Calculated properties

Y2NiAs2 [P63/mmc] was studied in r²SCAN, where its magnetic moment equals 0.00 μB per atom.
Within r²SCAN, Zn₃MnVN₄ [P1] is found to have a magnetic moment of 0.00 μB per atom.
Ag₁₂Au₃Te₆SBr [R3] was studied in r²SCAN+rVV10, where its magnetic moment equals 0.00 μB per atom.
Within r²SCAN+rVV10, WAsO₄ [Pmm2] is found to have a magnetic moment of 0.06 μB per atom.
Ba₂TiSiP₄ [Fddd] was studied in r²SCAN, where its magnetic moment equals 0.00 μB per atom.
Within r²SCAN, Ca₃Fe₂B₄C₄AsP [Aea2] is found to have a magnetic moment of 0.00 μB per atom.
Ga₄Si [I4̄] was studied in r²SCAN, where its magnetic moment equals 0.00 μB per atom.
Within r²SCAN+rVV10, ScAlNb₂Te₆ [Pmn2₁] is found to have a magnetic moment of 0.00 μB per atom.
Within r²SCAN, Ba₇B₃₈O₆ [R3̄] is found to have a magnetic moment of 0.00 μB per atom.
TaCo₃CuAs₄ [Pm] was studied in r²SCAN+rVV10, where its magnetic moment equals 0.00 μB per atom.
CsRb3CaCr3Br6Cl6 [P1] was studied in r²SCAN+rVV10 (remark: the magnetic order is undecided), where its magnetic moment equals 0.20 μB per atom.
Ca₆Pd₅RhF₂₄ [Fmmm] was studied in HSE06 (remark: the magnetic order is undecided), where its magnetic moment equals 0.03 μB per atom.
BiSi₂Se₆ [P2₁/c] was studied in r²SCAN+rVV10, where its magnetic moment equals 0.00 μB per atom.
HfTi₂O [Cmmm] was studied in r²SCAN, where its magnetic moment equals 0.00 μB per atom.
Within r²SCAN+U, V₃O₄ [C2/c] is found to have a magnetic moment of 0.00 μB per atom.
Sc₄Mg₃Ag₃ [P2₁/m] was studied in r²SCAN, where its magnetic moment equals 0.00 μB per atom.
Hf2VO6 [P42/mnm] was studied in r²SCAN+U (remark: the magnetic order is undecided), where its magnetic moment equals 0.11 μB per atom.
Pt₂CrO₇ [P3̄] was studied in r²SCAN+rVV10, where its magnetic moment equals 0.00 μB per atom.
Within r²SCAN+U, CuTiO₂ [C2/m] is found to have a magnetic moment of 0.00 μB per atom.
AgVNO₅ [P2₁/c] was studied in r²SCAN+U+rVV10, where its magnetic moment equals 0.00 μB per atom.
Sr₃Au₂O₄ [P4/nmm] was studied in r²SCAN, where its magnetic moment equals 0.00 μB per atom.
LaF₃ [Pmmn] was studied in r²SCAN, where its magnetic moment equals 0.00 μB per atom.
InAlSnO₅ [P2₁/c] was studied in r²SCAN+rVV10, where its magnetic moment equals 0.00 μB per atom.
Within r²SCAN, LiGa₆As₉ [F4̄3m] is found to have a magnetic moment of 0.00 μB per atom.